orthorhombic BaPr₂NiO₅ (Immm) | DFT-HSE06 (remark: 4f levels left out) | calculated Eg 3.49 eV
rhombohedral FeSc₇Cl₁₂ (R3̄) | DFT-HSE06 | calculated Eg 0.50 eV